Q: What does DFT-PBEsol give for B2 WMo (ε = -4.5% along [111], all other strain components zero)?
A: The calculated E_gap is 0.00 eV.

Task: estimate the DFT-PBEsol result for ZrMoSe2Te2 (space group Cm) (ε = +2% along [001], all other strain components zero).
Answer: calculated E_gap 0.00 eV

Task: estimate the PBEsol+U result for LuTiAl2O6 (space group P4/mmm).
Answer: calculated E_gap 0.36 eV

Q: What does SCAN give for glaserite-type K3NaSe2O8 (uniaxial strain ε = +3% along [1-100])?
A: The calculated E_gap is 4.46 eV.

Q: What does WC give for a nanosheet of WSSe?
A: The calculated E_gap is 1.81 eV.

Q: What does GW (G0W0@PBE) give for WMoSTe3 (space group P3m1)?
A: The calculated E_gap is 0.69 eV.

Task: estimate the HSEsol result for SiGe (space group P3m1).
Answer: calculated E_gap 0.81 eV
Measurements on Si0.5Ge0.5 (alloy, amorphous) find an optical gap of 1.43 eV (film, hydrogenated a-Si,Ge:H, about 50 at.% Ge, magnetron sputtered, Tauc plot).

Task: estimate the revPBE+SOC result for hexagonal-diamond Ge.
Answer: calculated E_gap 0.00 eV

Task: estimate the HSE03 result for YSc2In3N6 (space group C2/m).
Answer: calculated E_gap 2.78 eV

Q: What does DFT-HSE06 give for Pb2InNbO6 (space group Amm2)?
A: The calculated E_gap is 3.95 eV.

Task: estimate the DFT-PBEsol result for Si2CGe (space group P3m1) (+2.4% uniaxial strain along [11-20]).
Answer: calculated E_gap 0.00 eV

Q: What does DFT-r2SCAN give for Zn2GeSiN4 (space group P21) (+1% (001) biaxial strain)?
A: The calculated E_gap is 3.17 eV.